According to binary-encounter-Bethe (BEB) theory on Hartree-Fock orbitals with an ωB97M-V threshold, gaseous Al(allyl)3 (name: tris(allyl)aluminium) (remark: not checked against measurements) has a k_ion (Maxwellian electrons, kBT = 2 eV) of 9.7e-16 m³/s, a k_ion (Maxwellian electrons, kBT = 3 eV) of 6.5e-15 m³/s, a k_ion (Maxwellian electrons, kBT = 5 eV) of 3.7e-14 m³/s and a k_ion (Maxwellian electrons, kBT = 10 eV) of 1.8e-13 m³/s.
According to RPBE//rev-vdW-DF2, the reaction Ta(NH3)Cp(CO)* → TaCp(CO)* + NH3* on N-terminated ε-TaN(10-11) (remark: this method puts whole depositions too far uphill) has a ΔE of reaction with adsorbates at infinite separation of -1.57 eV.
At the r²SCAN-D4//ωB97X-D3(BJ) level, the gas-phase silylation reaction TiBr4 + Si2H6 → Ti(SiH3)Br3 + SiH3Br (remark: not checked against measurements) shows an activation enthalpy ΔH‡ at 298 K for the singlet pathway from isolated reactants of 166.1 kJ mol⁻¹.
According to ωB97M-V/C-PCM//B3LYP-D4, the aqueous cleavage of the Ti-O bond of Ti(OH)3-OTi(OH)3 (a cluster model of TiO2) by NH3 (3 further explicit waters, etchant at 1 mol/L, a path on which the metal first binds the new group) (remark: this method missed its lab check; the change with temperature is unreliable; the metal has fewer neighbors than in many solids, so may react far more easily than its film; the metal may hold too few waters; ωB97M-V's barriers on metals are below measured ones; forms with a further bridge, which can be much lower, were left out) has a log₁₀(k_TST/s⁻¹) per bond (80 °C, [etchant] = 1 M) of 4.2.